Task: estimate the r²SCAN+rVV10 with HSE06 band edges result for lithium on the magnesium site in MgBeSn2As4 in I-4 (under the most favorable growth conditions for the defect) (remark: further charges may be stable).
Answer: formation energy with the Fermi level at midgap 0.38 eV

Task: estimate the r²SCAN+rVV10 result for Bi2IrS4Br in C2/m.
Answer: electron affinity (EA) of a single layer 4.16 eV, monolayer thickness excluding van der Waals radii 2.87 Å, layer-to-layer distance in the crystal 4.50 Å and shortest interlayer contact 3.12 Å